At the r2SCAN meta-GGA level, BaF2 (barium fluoride) (space group No. 189) shows a volumetric mass density of 5.47 g/cm^3, an energy relative to the most stable decomposition products of 24 meV per atom and an atomization energy per atom of 5.42 eV per atom. Experiment gives BaF2 (Fm-3m) a density of 4.89 g/cm³ (undoped) and a cohesive energy of 5.297 eV per atom.

According to HSE06 hybrid DFT, cubic antiperovskite Ca3SbN has a theoretical minimum direct band gap of 1.10 eV and a bandgap calculated with spin–orbit coupling (SOC) of 0.97 eV.

At the DFT (PBEsol) level, InHfS2 (space group R-3m) shows a volume of 22 A^3/atom.

According to r2SCAN meta-GGA, jacutingaite-type HgPd2Se3 has a theoretical bandgap energy of 0.0 eV.